Simulation summary

BaNiO3 (Pm-3m)
functional: DFT-r2SCAN
lowest plasma energy ħω_p over all polarisations: 3.85 eV
second-largest principal plasma energy ħω_p as a fraction of the largest: 1
solar absorption efficiency of a flat surface: 42 %
visible light transmittance of a film 200 nm thick: 0.00 %
−ε_1/ε_2 at 555 nm: 0.91
reflectivity at 555 nm: 54 %

TaTe2 (P63/mmc), wavelength: 633, thickness: 10
functional: DFT-r2SCAN
lowest plasma energy ħω_p over all polarisations: 2.07 eV
second-largest principal plasma energy ħω_p as a fraction of the largest: 1
reflectivity at 633 nm: 32 %
−ε_1/ε_2 at 633 nm: 0.00
L* value: 65
CIE a*: -1

Ca3Ni2Sn7 (Cmmm), wavelength: 2000, thickness: 10
functional: r²SCAN+rVV10
lowest plasma energy ħω_p over all polarisations: 2.86 eV
second-largest principal plasma energy ħω_p as a fraction of the largest: 0.96
reflectivity at 2000 nm: 85 %
−ε_1/ε_2 at 2000 nm: 1.03
L* value: 76
CIE a*: 5

orthorhombic CaVO3 (Pnma)
functional: DFT-r2SCAN
lowest plasma energy ħω_p over all polarisations: 2.04 eV
second-largest principal plasma energy ħω_p as a fraction of the largest: 0.86
solar absorption efficiency of a flat surface: 70 %
visible light transmittance of a film 200 nm thick: 59 %
−ε_1/ε_2 at 555 nm: 0.00
reflectivity at 555 nm: 15 %